Calculated properties

formula; system; theory; new Ge-Cl bond length in the product [Å]; new Ge-H bond length in the product [Å]
Ge(110) with a monolayer of H (one on each outermost Ge atom); etch step (*Ge)(*GeH)2GeF + HCl(g) → (*GeH)2GeClF + *GeH (HCl breaking the Ge-Ge back bond), 1.36 nm² slab model; r2SCAN+rVV10; 2.18; 1.54